Calculations on Nb2CH2 (space group P-3m1) with GGA-PBEsol yield a shear modulus G of 109 GPa and an E of 281 GPa.
With r²SCAN, we obtain for the (103) facet of PbSn3 (space group No. 115) (remark: perhaps lowered by a distortion) a γ_surf of 0.5 J m-2.